Calculated properties

At the DFT (r2SCAN) level, La3MgIr8 (R3m) shows a volume of 18.5 Å³ per atom.
At the DFT (r2SCAN) level, Mg2NbRh3 (P-3m1) shows an interband ε2 (3 eV) of 22 and an interband ε2 (5 eV) of 9.2.
According to DFT (r2SCAN), CaZr4Zn5 (P4/mmm) has a shear modulus of 46.1 GPa, a Young's modulus of 118 GPa, a Poisson ratio of 0.28, a density of 6.30 g/cm³, a hydrostatic bulk modulus of 90.7 GPa and a universal anisotropy index of 0.89.
According to r²SCAN+rVV10, Ta2MoSe2S4 (P3m1) has a log moment slope with log volume of 1.06 and a hydrostatic bulk modulus of 35.6 GPa.
At the DFT (r2SCAN) level, ScPt4Zn3 (I4/mmm) shows a computed band gap of 0.00 eV.
According to DFT (r2SCAN), LaPdIrO6 (P-31c) has an electrons per atom (filled shells, La 5d) of 1.0, a band centre from the valence band top (filled shells, La 5d) of -4.16 eV, an electrons per atom (filled shells, La 4f) of 0.2, a band centre from the valence band top (filled shells, La 4f) of -2.93 eV, an electrons per atom (filled shells, Pd 4d) of 7.9 and a band centre from the valence band top (filled shells, Pd 4d) of -4.42 eV.
At the DFT (r2SCAN) level, CaHgSn (P6_3/mmc) shows an interband ε2 (3 eV) of 12 and an interband ε2 (5 eV) of 5.2.
According to DFT (r2SCAN), Zr12AuAl3 (P4/mmm) has a plasma frequency of 3.10 eV, a rms Fermi velocity of 3.04 ×10⁵ m/s, a resistivity times mean free path of 16.5 ×10⁻¹⁶ Ω m², a lowest plasma frequency of 2.89 eV, a highest plasma frequency of 3.20 eV and a resistivity times mean free path along best axis of 15.4 ×10⁻¹⁶ Ω m².
At the r²SCAN+rVV10 level, Cs3KNa2I6 (C2/m) shows an energy above hull of 49 meV/atom, a cohesive energy of 2.81 eV/atom, a density of 3.81 g/cm³ and a formation energy with spin-orbit coupling of -1.611 eV/atom.
According to DFT (r2SCAN), HfV4Mn5 (P4/mmm) has a states at the Fermi level of 0.64 per eV per atom.
At the DFT (r2SCAN) level, SrPd12Si6 (R-3m) shows a reflectance (450 nm) of 46 %, a reflectance (550 nm) of 51 %, a reflectance (633 nm) of 51 % and a reflectance (650 nm) of 52 %.
At the DFT (r2SCAN) level, LiAcPt2Si2 (P-3m1) shows a computed band gap of 0.00 eV.